Calculated properties

When Ir2Si3S (P2_1, #4) is calculated with HSEsol, the heat of formation is -0.62 eV atom⁻¹. We ran HSE06+D3 on (NF3)(CF4) (R3m) and found that its heat of formation is -1.34 eV atom⁻¹. When FeCo2Ni3 (Cmmm, #65) is calculated with r2SCAN, the heat of formation is -0.07 eV atom⁻¹. We ran r2SCAN on Sc2Mo3GeB2 (I4cm, #108) and found that its heat of formation is -0.52 eV atom⁻¹. We ran PBEsol on Ta3CN (R3m) and found that its heat of formation is -0.83 eV atom⁻¹. We ran r2SCAN on Y2B5 (P2_1/c, #14) and found that its heat of formation is -0.67 eV atom⁻¹. When KAlSnSb2 (P3m1, #156) is calculated with r2SCAN+rVV10, the heat of formation is -0.32 eV atom⁻¹. When Rb3AgAu3 (Cmcm, #63) is calculated with r2SCAN+rVV10, the heat of formation is -0.17 eV atom⁻¹. When SrLa2O2(O2)2 (C2/m) is calculated with r2SCAN, the heat of formation is -2.74 eV atom⁻¹. When BeAl2SiO6 (Pnma) is calculated with r2SCAN, the heat of formation is -3.09 eV atom⁻¹. We ran r2SCAN on BaYbMg3F10 (P21/c) and found that its heat of formation is -3.90 eV atom⁻¹. When dinickel trioxide (Ni2O3) (P2_1/m, #11) is calculated with r2SCAN+U, the heat of formation is -0.85 eV atom⁻¹. When Ni2O3 (phase not stated) is measured, the formation enthalpy is -489.5 kJ/mol.